compound & space group & theory & remark & result \\
\hline
Mg$_6$Rh$_2$Cu & P-3m1, No. 164 & DFT (r2SCAN) & - & volume per atom 16.6 Å³ per atom \\
Na$_2$LiPaSe$_4$ & P2/m, No. 10 & r²SCAN+rVV10 & - & energy separation ΔE to the next valence band 0.17 eV \\
Rb$_2$NpBr$_2$Cl$_4$ & I4/mmm, No. 139 & r²SCAN+U & - & hull distance 7 meV atom⁻¹; theoretical density 3.90 g/cm3 \\
Tl$_3$USn$_2$S$_6$ & C2/m, No. 12 & r²SCAN+rVV10 & - & electron effective mass along the b axis 2.9 m_0; electron effective mass along a 3.2 m_0 \\
Y$_6$IrGe$_2$ & P-62m, No. 189 & DFT (r2SCAN) & - & DOS at E$_F$ 0.58 per eV per atom \\
Sc$_3$Ru$_5$Si$_2$ & P4/mbm, No. 127 & DFT (r2SCAN) & - & ρλ along the worst axis 20.5 ×10⁻¹⁶ Ω m² \\
La2Pd6AlB & R-3m & DFT (r2SCAN) & - & ε$_2$^inter(3 eV) 10; ε$_2$^inter(5 eV) 7.6 \\
SmMgPt & P-62m, No. 189 & DFT (r2SCAN) & - & CIE 1976 lightness 81; CIELAB a* (+ red, − green) -5; CIE 1976 b* coordinate 7; colour coordinate C* (CIELAB) 9 \\
Zn$_7$Al$_3$ & C2/m, No. 12 & DFT (r2SCAN) & metallic, and in good metals electrons carry most of the heat & Pugh's ratio B/G 4.52; P-wave velocity V$_P$ 4.37 km s⁻¹; shear wave velocity 1.81 km s⁻¹; mean sound velocity v$_m$ 2.04 km s⁻¹; T$_{Debye}$ 247 K; minimum lattice thermal conductivity 0.73 W/m-K \\
Pt$_3$BBi & C2/m, No. 12 & DFT (r2SCAN) & - & R(450 nm) 55 %; R(550 nm) 59 %; R(633 nm) 59 %; R(650 nm) 59 % \\
Pd$_7$As$_2$Te & I4/mmm, No. 139 & DFT (r2SCAN) & - & n(Te 5s) per atom summed over filled states 1.8; centre of gravity of the occupied Te 5s states with respect to the Fermi energy -12.10 eV; n(Te 5p) per atom summed over filled states 4.0; centre of gravity of the occupied Te 5p states with respect to the Fermi energy -4.82 eV \\
SrReO2N & Pmma & DFT (r2SCAN) & - & Re quadrupolar coupling constant C$_Q$ (absolute value) 658 MHz; highest nuclear quadrupole resonance frequency of rhenium 192 MHz; V$_{zz}$(N) 3.13 ×10²¹ V/m²; EFG asymmetry parameter η at the N site 0.77; N quadrupolar coupling constant C$_Q$ (absolute value) 1.54 MHz; highest nuclear quadrupole resonance frequency of nitrogen 1.46 MHz \\